At the DFT (r2SCAN) level, Ta on Si's site in diamond cubic Si (space group Fd-3m) (neutral, 1 unpaired electron) (remark: rough, as its electronic state depends on the k-points) shows a Ta–Si interatomic distance (4 closest Si neighbours) of 2.50 Å.